Simulation summary

Q: What does PBE0-D4//rev-vdW-DF2 give for solid Sn(C7H5O2)2(Me)2 (C7H5O2 has SMILES O=c1cccccc1[O-]) (molecular crystal in the P21/c structure, primitive cell of 4 formula units) (remark: the same calculation in rev-vdW-DF2 missed its lab check on differences between like compounds; melting and decomposition are ignored; this method overstates metal-organics' vapor pressures, on average over tenfold)?
A: The log10 of the vapor pressure in Pa at 25 °C is -4.8, the log10 of the vapor pressure in Pa at 125 °C is 0.9, the log10 of the vapor pressure in Pa at 175 °C is 2.7, the log10 of the vapor pressure in Pa at 225 °C is 4.2 and the sublimation temperature at 1 Torr vapor pressure is 431 K.

Q: What does rev-vdW-DF2 give for solid Os(C17H29)(CO)2H (C17H29 has SMILES CC(C)c1c[c-](C(C)C)c(C(C)C)c1C(C)C) (hypothetical molecular crystal isostructural with the Ru analogue, space group C2/c, 4 f.u. per primitive cell, ordered approximation to a disordered crystal) (remark: this method missed its lab check on differences between like compounds; melting and decomposition are ignored; this method overstates metal-organics' vapor pressures, on average over tenfold; this functional's sublimation energies depend on the pseudopotentials)?
A: The log10 of the vapor pressure in Pa at 25 °C is -3.3, the log10 of the vapor pressure in Pa at 75 °C is -0.4, the log10 of the vapor pressure in Pa at 125 °C is 1.9, the log10 of the vapor pressure in Pa at 175 °C is 3.6 and the sublimation temperature at 1 Torr vapor pressure is 405 K.

Q: What does rev-vdW-DF2 give for solid Hg(SiMe3)2 (molecular crystal, space group Ccce, 4 formula units per primitive cell) (remark: this method missed its lab check on differences between like compounds; melting and decomposition are ignored; this method overstates metal-organics' vapor pressures, on average over tenfold; a very soft mode may overstate the entropy and pressure; this functional's sublimation energies depend on the pseudopotentials)?
A: The log10 of the vapor pressure in Pa at 25 °C is 0.2, the log10 of the vapor pressure in Pa at 75 °C is 2.4, the log10 of the vapor pressure in Pa at 125 °C is 4.1 and the sublimation temperature at 1 Torr vapor pressure is 341 K.

Q: What does PBE0-D4//rev-vdW-DF2 give for solid Al2(C4H11OSi)2(CH2SiMe3)4 (C4H11OSi has SMILES C[Si](C)(C)C[O-], CH2SiMe3 has SMILES C[Si](C)(C)[CH2-]) (molecular solid, P1̄, 2 f.u. per primitive cell, assumed isostructural with the gallium analogue) (remark: the same calculation in rev-vdW-DF2 missed its lab check on differences between like compounds; melting and decomposition are ignored; this method overstates metal-organics' vapor pressures, on average over tenfold)?
A: The log10 of the vapor pressure in Pa at 25 °C is -4.5, the log10 of the vapor pressure in Pa at 150 °C is 2.9, the log10 of the vapor pressure in Pa at 200 °C is 4.7, the log10 of the vapor pressure in Pa at 250 °C is 6.2 and the sublimation temperature at 1 Torr vapor pressure is 406 K.

Q: What does PBE0-D4//rev-vdW-DF2 give for solid OsF6 (molecular crystal, space group Pnma, 4 formula units per primitive cell) (remark: the same calculation in rev-vdW-DF2 missed its lab check on differences between like compounds; melting and decomposition are ignored; the crystal's vibrations may need more k-points; the crystal's electronic state is unsure; a free molecule's electronic state is unsure)?
A: The log10 of the vapor pressure in Pa at -125 °C is 1.9, the log10 of the vapor pressure in Pa at -75 °C is 4.9, the log10 of the vapor pressure in Pa at -25 °C is 6.7, the log10 of the vapor pressure in Pa at 25 °C is 7.8 and the sublimation temperature at 1 Torr vapor pressure is 151 K.

Task: estimate the PBE0-D4//rev-vdW-DF2 result for solid Zr2(C6H15NSi)2(NMe2)4 (C6H15NSi has SMILES CC[Si]([N-2])(CC)CC) (molecular solid, P21/c, 2 f.u. per primitive cell, assumed isostructural with the titanium analogue) (remark: the same calculation in rev-vdW-DF2 missed its lab check on differences between like compounds; melting and decomposition are ignored; this method overstates metal-organics' vapor pressures, on average over tenfold).
Answer: log10 of the vapor pressure in Pa at 25 °C -2.0, log10 of the vapor pressure in Pa at 150 °C 4.0, log10 of the vapor pressure in Pa at 200 °C 5.5, log10 of the vapor pressure in Pa at 250 °C 6.7 and sublimation temperature at 1 Torr vapor pressure 375 K

Q: What does PBE0-D4//rev-vdW-DF2 give for solid In(C8H18PS2)3 (C8H18PS2 has SMILES CC(C)CP(=S)([S-])CC(C)C) (molecular crystal, space group R-3, 2 formula units per primitive cell) (remark: the same calculation in rev-vdW-DF2 missed its lab check on differences between like compounds; melting and decomposition are ignored; this method overstates metal-organics' vapor pressures, on average over tenfold)?
A: The log10 of the vapor pressure in Pa at 25 °C is -10.8, the log10 of the vapor pressure in Pa at 275 °C is 3.1, the log10 of the vapor pressure in Pa at 325 °C is 4.5, the log10 of the vapor pressure in Pa at 375 °C is 5.6 and the sublimation temperature at 1 Torr vapor pressure is 517 K.

Q: What does r²SCAN-D4//rev-vdW-DF2 give for solid Al2(C7H17N2O)2(Me)4 (C7H17N2O has SMILES CN(C)CC([O-])CN(C)C) (molecular crystal, P1̄, 1 formula unit per primitive cell, model packing from the In analogue (not observed), disordered crystal approximated by an ordered cell) (remark: the same calculation in rev-vdW-DF2 missed its lab check on differences between like compounds; melting and decomposition are ignored; this method overstates metal-organics' vapor pressures, on average over tenfold)?
A: The log10 of the vapor pressure in Pa at 25 °C is -0.9, the log10 of the vapor pressure in Pa at 75 °C is 1.9, the log10 of the vapor pressure in Pa at 125 °C is 4.0, the log10 of the vapor pressure in Pa at 175 °C is 5.6 and the sublimation temperature at 1 Torr vapor pressure is 353 K.

Q: What does r²SCAN+rVV10//rev-vdW-DF2 give for solid Fe(C14H8F6) (C14H8F6 has SMILES FC1(F)C(F)(F)C(F)([c-]2cccc2)C1(F)[c-]1cccc1) (molecular crystal in the P21/c structure, primitive cell of 4 formula units) (remark: the same calculation in rev-vdW-DF2 missed its lab check on differences between like compounds; melting and decomposition are ignored)?
A: The log10 of the vapor pressure in Pa at 25 °C is -3.9, the log10 of the vapor pressure in Pa at 50 °C is -2.4, the log10 of the vapor pressure in Pa at 100 °C is 0.0, the log10 of the vapor pressure in Pa at 150 °C is 1.9 and the sublimation temperature at 1 Torr vapor pressure is 432 K.

Q: What does r²SCAN+rVV10//rev-vdW-DF2 give for Mo₂Cl₁₀ in solid form (molecular crystal in the P21/c structure, primitive cell of 4 formula units) (remark: the same calculation in rev-vdW-DF2 missed its lab check on differences between like compounds; melting and decomposition are ignored; the crystal's vibrations may need more k-points; the crystal's electronic state is unsure)?
A: The log10 of the vapor pressure in Pa at 25 °C is -1.2, the log10 of the vapor pressure in Pa at 75 °C is 1.1, the log10 of the vapor pressure in Pa at 125 °C is 2.8, the log10 of the vapor pressure in Pa at 175 °C is 4.1 and the sublimation temperature at 1 Torr vapor pressure is 376 K.

Q: What does PBE0-D4//rev-vdW-DF2 give for solid B3N9Cl6 (SMILES N#[N+]N1[B-](Cl)(Cl)N([N+]#N)[B-](Cl)(Cl)N([N+]#N)[B-]1(Cl)Cl) (molecular crystal, space group P21/c, 4 formula units per primitive cell) (remark: the same calculation in rev-vdW-DF2 missed its lab check on differences between like compounds; melting and decomposition are ignored; a very soft mode may overstate the entropy and pressure)?
A: The log10 of the vapor pressure in Pa at 0 °C is 0.3, the log10 of the vapor pressure in Pa at 25 °C is 1.7, the log10 of the vapor pressure in Pa at 50 °C is 3.0, the log10 of the vapor pressure in Pa at 100 °C is 4.9 and the sublimation temperature at 1 Torr vapor pressure is 306 K.

Q: What does rev-vdW-DF2 give for Be₄(NO₃)₆O in solid form (crystalline molecular solid of P3 symmetry, 3 formula units per primitive unit cell) (remark: this method missed its lab check on differences between like compounds; melting and decomposition are ignored; this functional's sublimation energies depend on the pseudopotentials)?
A: The log10 of the vapor pressure in Pa at 25 °C is -2.4, the log10 of the vapor pressure in Pa at 75 °C is 0.5, the log10 of the vapor pressure in Pa at 125 °C is 2.6, the log10 of the vapor pressure in Pa at 175 °C is 4.2 and the sublimation temperature at 1 Torr vapor pressure is 386 K.

Task: estimate the PBE0-D4//rev-vdW-DF2 result for solid C3H12BN (SMILES [BH3-][NH2+]CCC) (molecular crystal, space group P21/c, 4 formula units per primitive cell) (remark: the same calculation in rev-vdW-DF2 missed its lab check on differences between like compounds; melting and decomposition are ignored).
Answer: log10 of the vapor pressure in Pa at 25 °C -0.6, log10 of the vapor pressure in Pa at 75 °C 1.6, log10 of the vapor pressure in Pa at 125 °C 3.2, log10 of the vapor pressure in Pa at 175 °C 4.4 and sublimation temperature at 1 Torr vapor pressure 363 K

Q: What does r²SCAN-D4//rev-vdW-DF2 give for solid Mg2(thd)2(dmamp)2 (crystal of discrete molecules packed in P1̄, 1 f.u. in the primitive cell) (remark: the same calculation in rev-vdW-DF2 missed its lab check on differences between like compounds; melting and decomposition are ignored; this method overstates metal-organics' vapor pressures, on average over tenfold; a very soft mode may overstate the entropy and pressure)?
A: The log10 of the vapor pressure in Pa at 25 °C is -4.3, the log10 of the vapor pressure in Pa at 150 °C is 3.2, the log10 of the vapor pressure in Pa at 200 °C is 5.1, the log10 of the vapor pressure in Pa at 250 °C is 6.6 and the sublimation temperature at 1 Torr vapor pressure is 399 K.

Task: estimate the rev-vdW-DF2 result for solid La2(OtBu)2(C5H5)4 (molecular crystal, space group P21/c, 2 formula units per primitive cell, hypothetical packing copied from the Er analogue) (remark: this method missed its lab check on differences between like compounds; melting and decomposition are ignored; this method overstates metal-organics' vapor pressures, on average over tenfold; a very soft mode may overstate the entropy and pressure; this functional's sublimation energies depend on the pseudopotentials).
Answer: log10 of the vapor pressure in Pa at 25 °C -10.9, log10 of the vapor pressure in Pa at 200 °C 0.0, log10 of the vapor pressure in Pa at 250 °C 1.8, log10 of the vapor pressure in Pa at 300 °C 3.2 and sublimation temperature at 1 Torr vapor pressure 534 K

Q: What does PBE0-D4//rev-vdW-DF2 give for VF₅ in solid form (chain structure, space group Pnma, 8 formula units per primitive cell) (remark: the same calculation in rev-vdW-DF2 missed its lab check on differences between like compounds; melting and decomposition are ignored)?
A: The log10 of the vapor pressure in Pa at -175 °C is -4.3, the log10 of the vapor pressure in Pa at -125 °C is 2.1, the log10 of the vapor pressure in Pa at -75 °C is 5.3, the log10 of the vapor pressure in Pa at 25 °C is 8.3 and the sublimation temperature at 1 Torr vapor pressure is 148 K.

Q: What does rev-vdW-DF2 give for solid Mg(C6H8B)2 (C6H8B has SMILES CB1C=C[CH-]C=C1) (molecular crystal in the P21/c structure, primitive cell of 2 formula units) (remark: this method missed its lab check on differences between like compounds; melting and decomposition are ignored; this method overstates metal-organics' vapor pressures, on average over tenfold; a very soft mode may overstate the entropy and pressure; this functional's sublimation energies depend on the pseudopotentials)?
A: The log10 of the vapor pressure in Pa at 25 °C is -0.1, the log10 of the vapor pressure in Pa at 75 °C is 2.3, the log10 of the vapor pressure in Pa at 125 °C is 4.0 and the sublimation temperature at 1 Torr vapor pressure is 345 K.

Task: estimate the rev-vdW-DF2 result for solid BeCl2 (framework structure, space group I41/acd, 16 formula units per primitive cell) (remark: this method missed its lab check on differences between like compounds; melting and decomposition are ignored; this functional's sublimation energies depend on the pseudopotentials).
Answer: log10 of the vapor pressure in Pa at 25 °C -8.7, log10 of the vapor pressure in Pa at 250 °C 1.1, log10 of the vapor pressure in Pa at 300 °C 2.3, log10 of the vapor pressure in Pa at 350 °C 3.2 and sublimation temperature at 1 Torr vapor pressure 567 K